DFT results

Fe8N in I4/mmm
functional: r2SCAN
formation energy from the elements: -0.06 eV/atom
experiment: Fe8N (phase not stated): formation enthalpy -0.012997 eV/atom (298 K)

Ca$_{12}$La in I4/m, tetragonal
functional: PBE
volume per atom: 42.0 A^3/atom

Ca₃AsBr₃ in #221
functional: r2SCAN
volume per atom: 29.7 A^3/atom

MoI2Cl in Cmcm
functional: r²SCAN+rVV10
formation energy from the elements: -0.66 eV/atom

RbMnTaS4 in Ama2
functional: r²SCAN+rVV10
volume per atom: 28.5 A^3/atom

Rb3NaAu4 in I-4m2
functional: r2SCAN
magnetic moment: 0.00 μB per atom

LiMnWCl$_6$ in P312, trigonal
functional: r²SCAN+U
remark: the magnetic order is undecided
magnetic moment: 0.00 μB per atom

RbCoFeF$_7$ in Pc, monoclinic
functional: r²SCAN+U
volume per atom: 14.2 A^3/atom